{"formula": "Zr₂MgC", "sg": "No. 194", "xc": "DFT-r2SCAN", "volume-normalized absorption cross section of a small nanosphere in water (400–700 nm) [μm²/μm³]": 21, "volume-normalized absorption cross section of a small nanosphere in water (700–1350 nm) [μm²/μm³]": 6.7}
{"formula": "PuLi₂Rb₃Br₉", "sg": "No. 164", "xc": "r²SCAN+rVV10 shifted to the HSE06 gap", "ordinary refractive index at 589 nm": 1.95, "c-axis refractive index at 589 nm": 2.10}
{"formula": "usovite-type Fe₂CoCaBa₂F₁₄", "xc": "r²SCAN+U", "size of the Ca NMR quadrupolar coupling CQ [MHz]": 3.04, "highest zero-field quadrupole resonance frequency of the Ca nuclei [MHz]": 0.588, "EFG Vzz (Co) [×10²¹ V/m²]": 8.79, "asymmetry parameter η of the Co EFG tensor": 0.37, "size of the Co NMR quadrupolar coupling CQ [MHz]": 89.3, "highest zero-field quadrupole resonance frequency of the Co nuclei [MHz]": 18.9}
{"formula": "C₁₁H₁₀BF₂IN₂", "sg": "No. 2", "xc": "r²SCAN+rVV10", "heat of formation [eV atom⁻¹]": -0.3}
{"formula": "ReMg₃N₄", "sg": "No. 31", "xc": "DFT-r2SCAN", "volume per atom [A^3/atom]": 13}
{"formula": "OsTl₂F₆", "sg": "No. 164", "xc": "DFT-HSE06", "computed E_gap [eV]": 2.2}
{"formula": "Sn₂AgTeS₃", "sg": "No. 166", "xc": "DFT-HSE06", "computed E_gap [eV]": 0.5}
{"formula": "Ir₂CaBaSi₂", "sg": "No. 99", "xc": "r²SCAN+rVV10", "Im ε_inter at ħω = 3 eV": 7.6, "Im ε_inter at ħω = 5 eV": 5.4}
{"formula": "Pt₂Y₇Se₂", "sg": "No. 44", "xc": "DFT-r2SCAN", "CIE 1976 lightness": 72, "CIELAB a* (+ red, − green)": 2, "CIELAB yellow-blue coordinate b*": 12, "C*ab": 12}
{"formula": "C₈H₁₄N₂O₇S₂", "sg": "No. 13", "xc": "r²SCAN+rVV10", "2p orbital population per N atom (occupied states)": 3.2, "occupied N 2p band centre relative to the VBM [eV]": -4.09, "3p orbital population per S atom (occupied states)": 3.9, "occupied S 3p band centre relative to the VBM [eV]": -2.71}
{"formula": "LaPbRbCl₆", "sg": "No. 163", "xc": "r²SCAN+rVV10", "closest La–Cl contact distance [Å]": 2.80, "closest Pb–Cl contact distance [Å]": 2.89, "closest Rb–Cl contact distance [Å]": 3.25}
{"formula": "C28H22N4O2", "sg": "P-1", "xc": "r²SCAN+rVV10", "conduction-band density-of-states effective mass [m₀]": 8.2, "effective density of states in the conduction band at room temperature [cm⁻³]": 5.8e+20, "CB1–CB2 separation [eV]": 0.42, "mh [m₀]": 4.6, "DOS effective mass m*_DOS (holes) [m₀]": 10, "effective density of states at the valence band edge at room temperature [cm⁻³]": 8.2e+20}
{"formula": "HoNdH₂Cl₄", "sg": "No. 187", "xc": "r²SCAN+rVV10 shifted to the HSE06 gap", "ordinary refractive index at 589 nm": 2.05, "c-axis refractive index at 589 nm": 1.90}
{"formula": "Pt₂FeTa", "sg": "No. 123", "xc": "DFT-r2SCAN", "average interband dielectric loss factor ε″ over the 800–2500 nm band": 41}
{"formula": "TeF4", "sg": "C2/c", "xc": "r²SCAN+rVV10 shifted to the HSE06 gap", "n (E ∥ b, λ = 589 nm)": 1.53, "n(589 nm) nearly ⊥ bc": 1.62, "refractive index at 3° from [001] at a wavelength of 589 nm": 1.68}
{"formula": "NbTaTiZr", "sg": "No. 216", "xc": "DFT-r2SCAN", "Im ε_inter at ħω = 0.5 eV": 71, "Im ε_inter at ħω = 0.75 eV": 41, "Im ε_inter at ħω = 1 eV": 36, "Im ε_inter at ħω = 1.25 eV": 30, "Im ε_inter at ħω = 1.5 eV": 17, "Im ε_inter at ħω = 2 eV": 12}